reactant adduct of the vapor-phase abstraction step ScCl$_{3}$ + SiH$_{3}$ → ScCl$_{2}$ + SiH$_{3}$Cl, spin-1/2 state | ωB97M-V//ωB97X-D3(BJ) (remark: not checked against measurements) | 298 K enthalpy referenced to the isolated reactants: -41.8 kJ mol⁻¹
regular zinc-oxygen bond near the interface of amorphous HfO$_{2}$ on amorphous InGaZn$_{4}$O$_{7}$, 0.2 Å into the amorphous HfO2 from interface 1, total charge 0, reaction: Zn-O + H2 → Zn-H + H-O | r2SCAN+rVV10 (remark: one path at one site in one model; an end point may not be fully relaxed; not checked against measurements) | relative energy of the transition state (zero: separated neutral site and H$_{2}$ gas molecule): 2.02 eV | energy of the final state with respect to the neutral site plus free H$_{2}$: 1.03 eV
amorphous SiO$_{2}$ with 4.1 OH/nm², reaction O-H* + MoO2Cl2 → O-MoO2Cl* + HCl at a full inhibitor layer of pivalic acid (bound by tBuCOOH + OH* → C5H9O2* + H2O; 2.8 per nm²), less one molecule per cell,, A = 1.45 nm², P = 10 Pa | transition-state theory on rev-vdW-DF2//r2SCAN+rVV10 (remark: not checked against measurements; one patch of a glass that a learned potential made; the slab has a lower form; with estimated vibrations) | Arrhenius activation energy referenced to the adsorbed state at 400 °C: 0.72 eV | log10 of the rate constant from the adsorbed state in s⁻¹ at 400 °C: 7.9 | log10 of the backward rate constant (s⁻¹) at 400 °C: 10.9 | log10 of the reaction probability at 400 °C: -7.0
β-Si3N4 (P63/m), S on N's site, in its lowest form at each charge | DFT-HSE06 (remark: not checked against measurements) | minimum eigenvalue of the elastic dipole tensor P(q = +1), electron chemical potential at the VBM (positive for a defect that expands the host): 9.9 eV | second-largest principal value of the elastic dipole tensor P$_{ij}$ at q = +1 with the Fermi level at the valence band edge (positive sign for expansion): 22.5 eV | highest principal component of the elastic dipole tensor, P$_{max}$ (charge state +1, Fermi level at the valence band maximum, positive for expansion of the host): 22.5 eV
O vacancy near the SiO$_{2}$/Si$_{3}$N$_{4}$ interface, z = 0.2 Å into amorphous Si$_{3}$N$_{4}$, with z = 0 at interface 1 | TASK (remark: one site in one model; shallow levels aren't counted; the carrier is trapped on other atoms nearby) | stable charge state q at E$_{F}$ = E$_{V}$ (amorphous Si$_{3}$N$_{4}$): 0.00 e | q(E$_{F}$ = E$_{CBM}$), a-Si$_{3}$N$_{4}$: -1 e
amorphous 2:3:1 indium-gallium-zinc oxide, In atom (bonded to 6 O; 2.60 Å from the defect) at interstitial H (charge -1; as a hydroxyl; nearest metals Ga at 2.4 Å, In at 2.6 Å, Ga at 2.6 Å, In at 3.0 Å and Zn at 3.1 Å) | HSE06 on r2SCAN geometries (remark: such values missed their lab check, which had only other elements; a learned potential made the glass; metals trap two of the electrons, and in HSE06 such forms are almost never as stable as charge +1; the sign means little, as η is near 1) | ¹¹⁵In nuclear quadrupole coupling constant (C_Q): -114 MHz
amorphous 1:1:4 indium-gallium-zinc oxide, Ga atom (neighbours O at 1.80, 1.80, 1.82 and 1.92 Å; nearest metal Zn at 2.91 Å; 2.46 Å from the defect) at interstitial H (charge +1; as a hydroxyl; nearest metals Ga at 2.5 Å, Zn at 2.5 Å, Zn at 2.5 Å, Zn at 2.6 Å and Zn at 2.9 Å) | HSE06 ΔSCF on r2SCAN geometries (remark: not checked against measurements; a learned potential made the glass; without the cell's charged background, about 0.2 eV higher per unit of positive charge) | Ga 2p binding energy relative to the average for gallium in the defect-free film: 0.12 eV
the reaction CCCHCHCHCC* → CHCHCC* + CHCC* on Mo(110) | harmonic transition-state theory on r2SCAN+rVV10//rev-vdW-DF2 (remark: the same calculation in rev-vdW-DF2 missed its lab check on barriers) | log10 of the rate constant of the forward reaction in s⁻¹ at 200 °C: 1.8 | log10 of the rate constant of the forward reaction in s⁻¹ at 300 °C: 3.8 | log10 of the rate constant of the forward reaction in s⁻¹ at 400 °C: 5.2 | base-10 logarithm of the per-site reverse rate constant in s⁻¹ at 300 °C and unit coverages: 0.4